DFT results

compound	space group	theory	remark	energy of mixing ΔE_mix (reference states: In2Au4BiSb and In2Ag4BiSb, both in space group Amm2) [meV per atom]
In2Ag2Au2BiSb	Amm2, orthorhombic	PBEsol	doubtful: the cell and its end members may not have kept one structure	-0.420
In4AgAu7Bi2Sb2	Cm, monoclinic	optB88-vdW	doubtful: it includes the strain energy of another functional's geometry	1.275